compound & symmetry & case & functional & remark & result \\
\hline
the aqueous equilibrium [In(C2H3O2)2(H2O)4]⁺ + C2H3O2⁻ ⇌ [In(C2H3O2)3(H2O)3] + H2O & - & ligand, in any protonation state: acetate & ωB97M-V/SMD//B3LYP-D4 with no outer waters & this method missed its lab check; the method's mean absolute error on like measurements is 9.3 log units & common logarithm of the equilibrium binding constant at 25 °C 8.7; standard molar Gibbs energy of reaction at 25 °C -49.9 kJ mol⁻¹ \\
p(2×1)-O/Mo(110) (0.5 ML, threefold hollow) & - & C atom (in C5H7O2; bonded to 3 H and C; one of 2 alike) of reacted acetylacetone (enol) (split into C5H7O2 (on Mo) and H (on Mo)), coverage = 0.89/nm2 & r2SCAN ΔSCF on r2SCAN+rVV10 geometries & not checked against measurements; other products may be lower & core-level C 1s binding-energy shift (relative to C bonded to 3 H and C in gaseous Hacac, a mean over 2 such atoms, after adding the adsorbate-free surface's work function) -0.73 eV; initial-state part of the C 1s shift (relative to C bonded to 3 H and C in gaseous Hacac, a mean over 2 such atoms, after adding the adsorbate-free surface's work function) 1.38 eV; final-state (screening) part of the C 1s shift (relative to C bonded to 3 H and C in gaseous Hacac, a mean over 2 such atoms, after adding the adsorbate-free surface's work function) -2.11 eV \\
amorphous In-Zn-O with In:Zn = 5:1 & - & O atom (bonded to 3 In and 1 Zn at 2.02 to 2.21 Å), non-defective cell, melt-quench realization 7 & LAK on r2SCAN geometries & such values missed their lab check; a learned potential made the glass & nuclear quadrupole coupling constant C_Q of ¹⁷O 1.78 MHz \\
bare AlN(10$\bar{1}$0) & - & reaction B(C2H5)3(g) → B(C2H5)2* + C2H5* (dissociative adsorption; B(C2H5)2 goes to the N atom and C2H5 to the Al atom) at two bonded surface atoms (bare Al and bare N), 1.23 nm² surface cell & HSE06-D3(BJ)//r2SCAN+rVV10 & not checked against measurements & adsorption energy prior to reaction (negative values indicate binding) -2.38 eV; E(product) − E(separated reactants) -2.74 eV \\
bare Ru(0001) surface & - & C atom (bonded to 3 H and C; C-C 1.51 Å) of intact adsorbed (3-aminopropyl)triethoxysilane, coverage = 0.63/nm2 & r2SCAN ΔSCF on r2SCAN+rVV10 geometries & not checked against measurements & initial-state part of the C 1s shift (relative to C bonded to 3 H and C in gaseous APTES, after adding the adsorbate-free surface's work function) 2.35 eV \\
HfO2 & Pca21 & Ti on Hf's site next to interstitial H, charge -2, spin 1/2, about C1 symmetry, nucleus: Hf with 7 O at 2.05 to 2.22 Å, 3.4 Å from the atom with the most spin & DD-PBE0 on HSE06 geometries & the electron may be partly the host's own & N↑ − N↓ in the atom's Voronoi cell 0.001 electrons \\
a regular Si-N bond near the interface of Si3N4 on the polar faces of Al0.25Ga0.75N & - & 1.1 Å into the amorphous Si3N4 from interface 2, the N face, (000-1), of Al0.25Ga0.75N against Si3N4, total charge 0, reaction: Si-N + H2O → Si-OH + H-N & RPBE & one path at one site in one model; the bonds that change differ from those named; an end point may not be fully relaxed; may include a change elsewhere in the stack; the path dips below its end; not checked against measurements & final-state energy, E$_{FS}$, with the bare neutral site and H$_2$O in the gas phase as the energy zero 1.18 eV \\
AlP (F-43m) with Si on 1.56% of the Al sites (3.8×10²⁰ cm⁻³) & - & periodic array of neutral dopants, at the undoped r2SCAN lattice, no spin-orbit coupling & TASK on r2SCAN geometries & not checked against measurements & ε$_F$ − ε$_c$ for the undoped host with a jellium background at matched electron concentration 0.247 eV \\
a shorted capacitor of tetragonal (P4mm) PbZr0.5Ti0.5O3 (001) between Ir-ended IrAl(001) electrodes & - & 17 cation planes thick, ending in (Zr,Ti)O2, ordered alloy, CsCl-type IrAl strained to fit the film, abrupt single-domain model, at the interface that the polarization points toward & r2SCAN+rVV10 & not checked against measurements; the electrode is strained by up to 5.7% & interplanar distance from the film's interfacial cation layer to the nearest electrode plane 1.88 Å; corrugation of the electrode plane nearest the film 0.00 Å; net charge of the nearer electrode half by Bader partitioning, normalised to interface area -1.29 e/nm²; average net Bader charge of the outermost O in the film -1.22 e; z(outermost O) − z(outermost cations) in the film (z pointing outward) -0.32 Å \\
interstitial H atom in the vicinity of the a-ZrO$_2$/a-Al$_2$O$_3$ interface & - & 0.3 Å inside a-Al$_2$O$_3$ from interface 2, coordinated by 1 O (q = +1) or 2 Zr (q = -1) & HISS & one site in one model; a metastable level in HSE06; the H stays a proton, with its electrons on the stack's own atoms; its depth differs with its charge; the same calculation in HSE06 missed its lab check & +1/0 CTL referenced to the VBM of amorphous ZrO$_2$ 5.42 eV \\
bond-switching model of amorphous SiO$_2$ at normal density & - & one Cl2 molecule, at the minimum-energy site of one simulation cell, centre 2.88 Å from the closest atom of the guest-free glass, closest contact Cl···O = 3.10 Å & rev-vdW-DF2 on r2SCAN+rVV10 geometries & not checked against measurements; the glass is a bond-switching model & ΔE$_{sol}$ (free gas → dissolved state, negative if exothermic) -0.40 eV \\
monoclinic zirconia & P2$_1$/c, No. 14 & Y dopant on a Zr site, total spin moment of 2 μB in the +1 charge state and 1 μB in the 0 charge state, with a metastable structure in the +1 charge state & DFT-HSE06 & the same atoms are lower as another defect; the host also self-traps holes; from an extrapolated curve; such barriers missed their lab check, and real ones can be far lower & classical hole capture barrier at charge 0 from the configuration coordinate diagram 0.16 eV; activation barrier for capture of a hole at charge 0, Marcus model 0.17 eV \\
gallium nitride & - & Mn dopant on a Ga site complexed with a Ga vacancy defect, charge 0, spin 5/2, about Cs symmetry, nucleus: Ga with 4 N at 1.95 Å, 3.19 Å from the atom with the most spin, mean of 2 alike & DD-PBE0 on HSE06 geometries & may be spin-contaminated; the isotropic part lacks core polarization & gallium-69 contact hyperfine constant 8.63 MHz; ⁶⁹Ga anisotropic hyperfine parameter b (A∥ = a + 2b) 0.62 MHz \\
wurtzite Al0.75Sc0.25N with C on 4.17% of the anion sites and O on 4.17% of the anion sites & - & stress-free, one quasi-random Al36Sc12C2N44O2 cell, uniform polarization reversal through the layered hexagonal structure & DFT-r2SCAN & the same calculation in r2SCAN+rVV10 missed its lab check; real films switch at far lower fields & intrinsic switching field from the maximum slope of the energy path, forward 16.3 MV/cm; theoretical intrinsic coercivity from the steepest slope of the polarization-reversal path, backward 16.6 MV/cm \\
hydroxylated α-Al$_2$O$_3$(0001) (15.3 bridging OH/nm²) & - & band of the C-C stretch of CH bonded to two C and Ru (mixed with the bend of CH bonded to two C and Ru; scissor of CH2 bonded to two C; one mode per cell) at the reacting site after the step Ru(chd)(CO)3 → Ru(chd)(CO)2* + CO (chd = 1,3-cyclohexadiene), 1.4 nm² supercell & rev-vdW-DF2 & such values missed their lab check in r2SCAN+rVV10; the product may have lower forms & harmonic wavenumber 1433 1/cm \\
otherwise hydrogen-terminated Si(110) surface & - & band of the rock of GeH3 bonded to Ge (4 modes per cell) at the reacting site after the step Ge2H6(g) → GeH3* + GeH3* (at two bonded surface atoms (bare Ge and bare Ge)), 1.3 nm² supercell & rev-vdW-DF2 & not checked against measurements; the product may have lower forms & infrared band strength per cell for out-of-plane polarisation 2.1 km/mol \\